Relaxed structures from a DFT study of Pd at the coincidence interface of Cu(111) with Ti(0001)

They can include metastable forms and reference structures, such as a clean host or a free molecule. Learned potentials proposed many of the starting structures, and made any amorphous part.

A slab (Cu83PdTi36, net moment 9.8 μB), relaxed in r2SCAN with the first 21 atoms held:
120
Lattice="7.5846 4.379 0 -7.5846 4.379 0 0 0 34.55" pbc="T T F"
Ti -0.796 1.485 13.37
Ti -3.325 2.944 13.371
Ti 1.732 2.944 13.371
Ti -5.853 4.404 13.387
Ti -0.796 4.404 13.387
Ti 4.26 4.404 13.387
Ti -3.324 5.863 13.37
Ti 1.732 5.863 13.37
Ti -0.796 7.323 13.371
Cu -2.06 2.221 15.617
Cu 0.474 2.211 15.617
Cu 2.997 2.221 15.617
Cu -3.33 4.401 15.617
Cu 1.726 4.401 15.617
Cu 6.783 4.401 15.617
Cu -2.054 6.59 15.617
Cu 0.468 6.6 15.617
Cu 3.002 6.59 15.617
Cu -5.853 4.404 15.825
Cu -0.796 4.404 15.825
Cu 4.26 4.404 15.825
Ti -2.479 1.479 6.498
Ti -5.008 2.933 6.494
Ti 0.049 2.933 6.494
Ti -7.541 4.396 6.498
Ti -2.485 4.396 6.498
Ti 2.572 4.396 6.499
Ti -5.008 5.858 6.498
Ti 0.049 5.858 6.497
Ti -2.479 7.311 6.493
Ti -0.795 1.48 8.697
Ti -3.327 2.937 8.697
Ti 1.73 2.937 8.697
Ti -5.851 4.395 8.691
Ti -0.795 4.395 8.691
Ti 4.262 4.395 8.692
Ti -3.323 5.859 8.697
Ti 1.733 5.859 8.698
Ti -0.798 7.316 8.697
Ti -2.49 1.464 11.147
Ti -5.018 2.956 11.146
Ti 0.039 2.956 11.146
Ti 5.095 2.956 11.146
Ti -7.519 4.399 11.146
Ti -2.462 4.398 11.146
Ti 2.594 4.399 11.146
Ti -5.019 5.843 11.147
Ti 0.038 5.843 11.147
Cu -0.793 1.486 17.742
Cu -3.321 5.865 17.742
Cu 1.735 5.865 17.742
Cu 1.735 1.505 17.784
Cu -4.569 3.666 17.783
Cu -2.074 3.666 17.786
Cu 0.487 3.666 17.784
Cu 2.983 3.666 17.786
Cu 5.543 3.665 17.783
Cu -0.793 5.884 17.784
Cu 4.263 5.884 17.784
Cu 0.454 8.045 17.786
Cu 0.469 0.757 19.835
Cu -0.793 2.943 19.835
Cu 4.264 2.943 19.836
Cu -4.583 5.136 19.835
Cu -2.06 5.137 19.836
Cu 0.473 5.137 19.835
Cu 2.997 5.137 19.836
Cu 5.529 5.136 19.836
Cu 1.736 7.321 19.836
Cu -3.322 2.946 19.854
Cu 1.735 2.946 19.853
Cu -0.794 7.324 19.854
Cu -2.057 2.214 21.905
Cu 0.469 2.215 21.905
Cu 2.999 2.214 21.905
Cu -5.85 4.405 21.9
Cu -3.322 4.406 21.908
Cu -0.794 4.405 21.9
Cu 1.734 4.407 21.905
Cu 4.261 4.404 21.904
Cu 6.79 4.406 21.905
Cu -2.059 6.593 21.908
Cu 0.471 6.594 21.908
Cu 2.997 6.594 21.908
Cu -0.789 1.488 23.971
Cu 1.739 1.488 23.969
Cu -4.583 3.679 23.971
Cu -2.05 3.676 23.971
Cu 0.475 3.678 23.969
Cu 3 3.676 23.972
Cu 5.531 3.679 23.971
Cu -3.319 5.867 23.973
Cu -0.789 5.865 23.971
Cu 1.738 5.866 23.973
Cu 4.269 5.867 23.971
Cu 0.475 8.06 23.971
Cu 0.476 0.753 26.031
Cu -3.319 2.949 26.026
Cu 4.269 2.95 26.026
Cu -0.794 2.951 26.031
Cu 1.744 2.951 26.031
Cu -4.585 5.139 26.034
Cu -2.055 5.138 26.026
Cu 0.475 5.134 26.034
Cu 3.005 5.138 26.026
Cu 5.535 5.14 26.034
Cu -0.789 7.325 26.026
Cu 1.739 7.325 26.026
Cu -2.094 2.219 28.084
Cu 3.042 2.219 28.084
Cu -5.828 4.371 28.084
Cu -3.32 4.408 28.072
Cu -0.812 4.441 28.084
Cu 1.759 4.44 28.084
Cu 4.268 4.408 28.072
Cu 6.776 4.372 28.084
Cu -2.055 6.597 28.069
Cu 0.474 6.594 28.072
Cu 3.002 6.596 28.069
Pd 0.473 2.217 28.175
